With PET-MAD-S 1.6 (machine-learned potential), we obtain for Ti6RuAlC4 in P-6m2 (remark: without LO-TO splitting) a highest-frequency Γ mode without LO–TO splitting of 649 cm^-1.

With DFT-LDA, we obtain for Fe6Pt4NiPd in I4/mmm a magnetic moment per atom of 1.59 μ_B/atom.

With SevenNet-0 (machine-learned potential), we obtain for ZrPtZn in P-62m (remark: without LO-TO splitting) a highest-frequency Γ mode without LO–TO splitting of 173 cm^-1.

Calculations on Ti2Ru3Ga in P4/mmm with rVV10 yield a volume of 14.7 Å³ per atom.